Simulation summary

According to N12, Hf substituting for Zr (HfZr) in beta-ZrSi (site fraction 1/12) has a substitution energy E_sub of 0.26 eV.
At the AM05 level, Ni substituting for Mo (site 2 of 2) in beta-MgMoO4 (space group C2/m) (1 in 4) (remark: doubtful: it includes the strain energy of another functional's geometry) shows a substitution energy E_sub of 10.20 eV.
At the r2SCAN+D3(BJ)-ATM level, Ga substituting for Sn in BeSnPAs (space group I212121) (1 in 8) (remark: doubtful) shows a substitution energy E_sub of -0.02 eV.
At the DFT-HSE06 level, Ge substituting for C (GeC) in AlTa₃C₂ (space group P6₃/mmc) (site fraction 1/16) shows a substitution energy E_sub of 5.16 eV.
According to SevenNet-0 (machine-learned potential), Sb substituting for Se (SbSe) in ZnMg₃Se₄ (space group P4̄3m) (site fraction 1/16) has a substitution energy E_sub of 2.15 eV.
According to PET-OMat-S (machine-learned potential), Y substituting for Zr (YZr) (next to 12 Cr, 3 Ta and 1 Zr) in Cr₈TaZr₃ (space group Cm) (site fraction 1/9) has a substitution energy E_sub of 1.57 eV.
According to DFT-HSE06, Au substituting for Pd in Pt5Pd3 (space group R-3m) (1 in 12) (remark: doubtful: it includes the strain energy of another functional's geometry) has a substitution energy E_sub of 0.19 eV.
According to DFT-PBEsol, Pd substituting for Ni (PdNi) (next to 8 Al, 4 Ir, 1 Ni and 1 Pt) in Al₄Ni₂PtIr (space group Cm) (site fraction 1/8) has a substitution energy E_sub of -0.40 eV.